{"formula": "dehydrated a-SiO2 surface carrying free OH groups (1.4 per nm²) alongside strained, exposed Si atoms", "case": "surface O atom (bonded to Si, and to Hf of the adsorbate; 0.3 Å below the adsorbate-free surface's top heavy atom; one of 2 alike) beside reacted Hf(OMe)4 (split into C3H9HfO3 (on O and Si) and CH3O (on Si)), surface coverage 0.69 nm⁻²", "xc": "r2SCAN ΔSCF on r2SCAN+rVV10 geometries", "remark": "its lab check passed, but had no case like this; one small patch, and a learned potential made the glass; the surface is metastable, as it has a lower form; other products may be lower", "core-level O 1s binding energy (from the vacuum level of the adsorbate-free surface, calibrated to one measured line) [eV]": 536.27, "core-level O 1s binding-energy shift (relative to the substrate's own line) [eV]": -1.90, "initial-state part of the O 1s shift (relative to the substrate's own line) [eV]": -1.40, "final-state (screening) part of the O 1s shift (relative to the substrate's own line) [eV]": -0.50}